With r²SCAN-D4//ωB97X-D3(BJ), we obtain for the gas-phase dissociative electron attachment e⁻ + Ti(iPr)Cl3 → TiCl3 + iPr⁻ (remark: not checked against measurements) a 0 K thermochemical limit for the reaction of 2.47 eV.